YPdScSe3 (Cmcm) / r²SCAN / valence-band separation Ev1 − Ev2 0.12 eV
tetragonal PbBi2Nb2O9 (lead bismuth niobate) (I4/mmm, no. 139) / r²SCAN / valence-band separation Ev1 − Ev2 0.66 eV
monoclinic Cd2Rb3SbO6 (C2/m, no. 12) / r²SCAN / valence-band separation Ev1 − Ev2 0.01 eV
LiNd4AuO8 (Cmmm) / r²SCAN / valence-band separation Ev1 − Ev2 0.10 eV